{"formula": "gaseous BMeI2", "case": "name: diiodo(methyl)borane", "xc": "G0W0@ωB97X-D3(BJ)//ωB97X-D3(BJ)", "EB of occupied level 1 (numbered from the HOMO, degenerate levels grouped) [eV]": 9.5, "EB of occupied level 2 (numbered from the HOMO, degenerate levels grouped) [eV]": 9.9, "EB of occupied level 3 (numbered from the HOMO, degenerate levels grouped) [eV]": 10.1, "EB of occupied level 4 (numbered from the HOMO, degenerate levels grouped) [eV]": 10.8, "EB of occupied level 5 (numbered from the HOMO, degenerate levels grouped) [eV]": 11.7, "EB of occupied level 6 (numbered from the HOMO, degenerate levels grouped) [eV]": 12.9}
{"formula": "amorphous GaZnO_x (Ga/Zn = 2/1)", "case": "O atom (of a hydroxyl; neighbours Ga at 1.94 Å (which has 4 O), Zn at 2.11 Å (4 O), Zn at 2.14 Å (4 O); H at 0.974 Å; 0.97 Å from the defect) at interstitial H (charge +1; as a hydroxyl; nearest metals Ga at 2.4 Å, Zn at 2.5 Å, Zn at 2.6 Å, Ga at 2.8 Å and Ga at 3.1 Å), broadening width 1 eV, energies corrected to reproduce the experimental peak in ZnO", "xc": "LAK with a full core hole on r2SCAN geometries", "remark": "not checked against measurements; a learned potential made the glass", "σ_peak of the O K-edge absorption (single peak) [Mb]": 1.72}
{"formula": "initially clean Ge(100)-p(2×2) (asymmetric dimers) with 6.3 HF/nm² added", "case": "recoil ejection of GeF2 from the surface, single 3.928 eV recoil event, entire GeF2 fragment knocked perpendicularly away from the surface, initially held by 2 Ge–Ge bonds with its Ge atom 3.38 Å lower than the highest atom, lateral cell area 1.28 nm², 0 K", "xc": "r2SCAN molecular dynamics", "atomic-sphere magnetic moment of the GeF2 group at t = 391.3 fs [Bohr magnetons]": 0.00, "atomic-sphere magnetic moment of the GeF2 group at t = 470.8 fs [Bohr magnetons]": 0.00, "atomic-sphere magnetic moment of the GeF2 group at t = 557.8 fs [Bohr magnetons]": 0.00}
{"formula": "Ta(CH3OH)(CH3O)3(NH2) adsorbed on N-terminated ε-TaN(10-11)", "xc": "RPBE//rev-vdW-DF2", "remark": "the same calculation in rev-vdW-DF2 missed its lab check", "formation energy (reference states: Ta(s), CH4(g), H2O(g), NH3(g), H2(g)) [eV]": 0.57}
{"formula": "cleavage of the OsO2F2–O bond in gas-phase OsO3F2", "xc": "CCSD(T)//ωB97X-D3(BJ)", "remark": "not checked against measurements; some of this molecule's thresholds have a large triples correction", "bond dissociation energy (BDE) at 0 K [eV]": 3.63}
{"formula": "(-111) face of monoclinic-phase HfO2 hydroxylated to 2.3 terminal and 2.3 bridging OH nm⁻² with 2.3 coadsorbed H2O nm⁻²", "case": "Zr atom (in C6H18N3Zr; bonded to 3 N, and to 2 O of the surface) of the adsorbed product of the step O-H* + Zr(NMe2)4 → O-Zr(NMe2)3* + HNMe2, areal coverage of 0.76 per square nanometer", "xc": "r2SCAN ΔSCF on r2SCAN+rVV10 geometries", "remark": "not checked against measurements; the product may have lower forms; less sure for a transition metal in a compound", "Zr 3d5/2 XPS binding-energy shift relative to Zr bonded to 4 N in gas-phase tetrakis(dimethylamino)zirconium [eV]": 0.70, "initial-state part of the Zr 3d5/2 shift (relative to Zr bonded to 4 N in gaseous Zr(NMe2)4) [eV]": 1.56, "final-state (screening) part of the Zr 3d5/2 shift (relative to Zr bonded to 4 N in gaseous Zr(NMe2)4) [eV]": -0.86}
{"formula": "the reaction Ir(C2H4)2(acac)* → Ir(C2H4)(acac)* + C2H4* on Ir(111) precovered with 5.6 NH per nm²", "case": "1.61 nm² cell, acac: acetylacetonate", "xc": "harmonic transition-state theory on optB88-vdW//rev-vdW-DF2", "remark": "the same calculation in rev-vdW-DF2 missed its lab check on clean surfaces' barriers; the layer has a lower arrangement that the search missed; the layer rearranges into a higher form than its reference, and a lower one may exist; the search may have missed a lower arrangement of the layer; may be too fast, as any rise to the separated fragments isn't counted", "log10 of the forward rate constant in s⁻¹ at 200 °C": 4.8, "log10 of the forward rate constant in s⁻¹ at 300 °C": 6.5, "log10 of the forward rate constant in s⁻¹ at 400 °C": 7.8}
{"formula": "2H-molybdenum ditelluride", "case": "Au in an interstitial position", "xc": "DD-RSH-CAM", "distance between Au and its nearest neighbor Te in the +1 charge state [Å]": 2.54, "distance between Au and its nearest neighbor Te in the 0 charge state [Å]": 2.82, "distance between Au and its nearest neighbor Te in the -1 charge state [Å]": 2.82}